Simulation summary

slab model of the orthorhombic Pca21 ZrO2 (111) surface (free-standing, 10 cation layers), polar axis c, with 4 H2O taken up on each face and 1 × (H⁺ taken off on the positive face and H⁺ added on the negative face) per 46 Å² cell by r2SCAN+rVV10 (remark: not checked against measurements; some molecules are loosely bound and turn easily; sensitive to the arrangement of H; the k-mesh can miss a band edge) → bulk-based EA of the positively polarized surface 1.96 eV, E_vac − E_CBM(bulk) at the negative polar face 0.92 eV